DFT results

compound, system, theory, remark, result
amorphous InGaZnO4 of low density (5.24 g/cm³), "O atom (bonded to 2 In and 2 Zn; 3.32 Å from the defect) at an O vacancy (charge 0; the missing O was bonded to 2 In and 1 Zn; nearest metals In at 1.6 Å, In at 1.7 Å, Zn at 2.2 Å, Ga at 3.2 Å and Zn at 3.3 Å)", LAK on r²SCAN geometries, such values missed their lab check; a learned potential made the glass, ¹⁷O quadrupolar coupling constant C_Q -3.32 MHz
a-InGaZnO (In:Ga:Zn = 4:2:3), "O atom (bonded to 2 In and 2 Zn; 3.76 Å from the defect) at interstitial H (charge -1; as a hydroxyl; nearest metals Zn at 2.3 Å, Ga at 2.3 Å, Zn at 2.6 Å, Zn at 2.7 Å and In at 2.7 Å)", r²SCAN, "such values missed their lab check; a learned potential made the glass; metals trap two of the electrons, and in HSE06 such forms are almost never as stable as charge +1", ¹⁷O quadrupolar coupling constant C_Q 2.61 MHz; asymmetry parameter η of the electric field gradient tensor 0.73